Computed values

tetragonal Sc-Co-In compound ScCoIn5 in P4/mmm, no. 123 was studied in DFT-r2SCAN, where its CIELAB lightness L* equals 84, its CIELAB a* equals -4, its yellowness (b*) equals 4 and its C* (CIELAB color) equals 6.
hexagonal AsHf3Mo3P2 in P-62m, no. 189 was studied in DFT-r2SCAN, where its CIELAB lightness L* equals 78, its CIELAB a* equals -3, its yellowness (b*) equals 5 and its C* (CIELAB color) equals 6.
Within DFT-r2SCAN, tetragonal YbSi3 (ytterbium silicide) in I4/mmm, no. 139 is found to have a CIELAB lightness L* of 83, a CIELAB a* of -1, a yellowness (b*) of 2 and a C* (CIELAB color) of 2.
Within DFT-r2SCAN, orthorhombic Y-Zn-Ga compound Y2ZnGa3 in Fmmm, no. 69 is found to have a CIELAB lightness L* of 72, a CIELAB a* of 1, a yellowness (b*) of -5 and a C* (CIELAB color) of 5.
Mg6GaBi in Amm2 was studied in DFT-r2SCAN, where its CIELAB lightness L* equals 92, its CIELAB a* equals -1, its yellowness (b*) equals 0.00 and its C* (CIELAB color) equals 1.
Within DFT-r2SCAN, monoclinic C3Ca4N2Ni3 in C2/m, no. 12 is found to have a CIELAB lightness L* of 67, a CIELAB a* of 5, a yellowness (b*) of 2 and a C* (CIELAB color) of 5.
Within DFT-r2SCAN, rhombohedral Ba3Pd7B2 (barium palladium boride) in R-3m, no. 166 is found to have a CIELAB lightness L* of 72, a CIELAB a* of 2, a yellowness (b*) of -2 and a C* (CIELAB color) of 3.
PbMnO3 in Pm-3m was studied in r2SCAN+U, where its CIELAB lightness L* equals 47, its CIELAB a* equals -1, its yellowness (b*) equals -1 and its C* (CIELAB color) equals 2.
Within DFT-r2SCAN, Hf5Re24 in I-43m is found to have a CIELAB lightness L* of 82, a CIELAB a* of 0.00, a yellowness (b*) of 2 and a C* (CIELAB color) of 2.
orthorhombic Pt-Sn compound PtSn in Pnma, no. 62 was studied in DFT-r2SCAN, where its CIELAB lightness L* equals 82, its CIELAB a* equals -4, its yellowness (b*) equals 3 and its C* (CIELAB color) equals 4.
orthorhombic Ba-Zn-Sn compound Ba2Zn2Sn3 in Cmcm, no. 63 was studied in DFT-r2SCAN, where its CIELAB lightness L* equals 81, its CIELAB a* equals 0.00, its yellowness (b*) equals 3 and its C* (CIELAB color) equals 3.
Within DFT-r2SCAN, tetragonal Hf-Ni-Ag compound Hf2Ni2Ag in P4/mbm, no. 127 is found to have a CIELAB lightness L* of 76, a CIELAB a* of 2, a yellowness (b*) of 4 and a C* (CIELAB color) of 4.
Within DFT-r2SCAN, tetragonal Ni-Cu compound Ni4Cu in I4/m, no. 87 is found to have a CIELAB lightness L* of 86, a CIELAB a* of 0.00, a yellowness (b*) of 3 and a C* (CIELAB color) of 3.
tetragonal Cu-Ag compound Cu3Ag5 in P4mm, no. 99 was studied in DFT-r2SCAN, where its CIELAB lightness L* equals 91, its CIELAB a* equals 2, its yellowness (b*) equals 14 and its C* (CIELAB color) equals 14.
orthorhombic Ba-Al-Sn compound Ba3Al2Sn3 in Cmcm, no. 63 was studied in DFT-r2SCAN, where its CIELAB lightness L* equals 75, its CIELAB a* equals 1, its yellowness (b*) equals -4 and its C* (CIELAB color) equals 5.
Within DFT-r2SCAN, hexagonal Mg4Pt2AlSi (magnesium platinum aluminum silicide) in P-6m2, no. 187 is found to have a CIELAB lightness L* of 77, a CIELAB a* of 0.00, a yellowness (b*) of 6 and a C* (CIELAB color) of 6.
Within DFT-r2SCAN, HfTiAuIn in P4mm is found to have a CIELAB lightness L* of 75, a CIELAB a* of -1, a yellowness (b*) of 4 and a C* (CIELAB color) of 4.
orthorhombic Mg-Ag-Zn compound Mg2AgZn3 in Fmmm, no. 69 was studied in DFT-r2SCAN, where its CIELAB lightness L* equals 89, its CIELAB a* equals -2, its yellowness (b*) equals -4 and its C* (CIELAB color) equals 4.
tetragonal AsCa2Ge3Ir4 in P-4m2, no. 115 was studied in DFT-r2SCAN, where its CIELAB lightness L* equals 79, its CIELAB a* equals 1, its yellowness (b*) equals 10 and its C* (CIELAB color) equals 10.
Within DFT-r2SCAN, YRh2Sb2 in P4/nmm is found to have a CIELAB lightness L* of 72, a CIELAB a* of 2, a yellowness (b*) of 2 and a C* (CIELAB color) of 3.
orthorhombic Ca-Au-In compound Ca3Au2In9 in Immm, no. 71 was studied in DFT-r2SCAN, where its CIELAB lightness L* equals 85, its CIELAB a* equals 0.00, its yellowness (b*) equals -1 and its C* (CIELAB color) equals 1.
Within DFT-r2SCAN, tetragonal Cu-Au-In compound Cu3Au12In in P4/mmm, no. 123 is found to have a CIELAB lightness L* of 81, a CIELAB a* of 16, a yellowness (b*) of 11 and a C* (CIELAB color) of 19.
Within DFT-r2SCAN, orthorhombic Mg-Zn-Ga compound Mg3Zn2Ga9 in Immm, no. 71 is found to have a CIELAB lightness L* of 90, a CIELAB a* of -1, a yellowness (b*) of -1 and a C* (CIELAB color) of 1.
tetragonal Y-Mg-Ir compound Y2MgIr in P4/mmm, no. 123 was studied in DFT-r2SCAN, where its CIELAB lightness L* equals 75, its CIELAB a* equals 0.00, its yellowness (b*) equals 0.00 and its C* (CIELAB color) equals 0.00.
Within DFT-r2SCAN, orthorhombic Sc2IrSi (scandium iridium silicide) in Amm2, no. 38 is found to have a CIELAB lightness L* of 81, a CIELAB a* of -1, a yellowness (b*) of 11 and a C* (CIELAB color) of 11.
Within DFT-r2SCAN, Zr4GaC2P in P-6m2 is found to have a CIELAB lightness L* of 72, a CIELAB a* of 0.00, a yellowness (b*) of 1 and a C* (CIELAB color) of 1.
Within DFT-r2SCAN, Y8C3NSe3 in R-3m is found to have a CIELAB lightness L* of 62, a CIELAB a* of -3, a yellowness (b*) of 6 and a C* (CIELAB color) of 7.
Within DFT-r2SCAN, tetragonal Ba-Ag-Zn-Sn compound Ba2Ag3ZnSn4 in P-4m2, no. 115 is found to have a CIELAB lightness L* of 73, a CIELAB a* of -3, a yellowness (b*) of -4 and a C* (CIELAB color) of 5.
orthorhombic Ca-Ru-Ga compound CaRuGa4 in Pmma, no. 51 was studied in DFT-r2SCAN, where its CIELAB lightness L* equals 76, its CIELAB a* equals -2, its yellowness (b*) equals -3 and its C* (CIELAB color) equals 4.
orthorhombic Sr-In-Sn compound Sr3In2Sn9 in Immm, no. 71 was studied in DFT-r2SCAN, where its CIELAB lightness L* equals 86, its CIELAB a* equals -1, its yellowness (b*) equals 0.00 and its C* (CIELAB color) equals 1.
Within DFT-r2SCAN, trigonal Mg-Rh-Sn compound Mg2Rh3Sn in P-3m1, no. 164 is found to have a CIELAB lightness L* of 78, a CIELAB a* of 0.00, a yellowness (b*) of 1 and a C* (CIELAB color) of 1.
Within DFT-r2SCAN, cubic Sm3AlC (samarium aluminum carbide) in Pm-3m, no. 221 is found to have a CIELAB lightness L* of 75, a CIELAB a* of 3, a yellowness (b*) of -7 and a C* (CIELAB color) of 8.